Calculations on the reaction HCl* → Cl* + H* on W(110) with RPBE//rev-vdW-DF2 (remark: not checked against measurements) yield a ΔE_rxn (species adsorbed separately) of -2.18 eV.

Calculations on the dissociation of Ni(cyclo[CCHCHCHCH])(NO)* into Ni(NO)* and cyclo[CCHCHCHCH]* on Al/Ni-terminated NiAl(110) with optB88-vdW//rev-vdW-DF2 (remark: this method puts whole depositions too far uphill) yield a ΔE_rxn (species adsorbed separately) of 0.92 eV.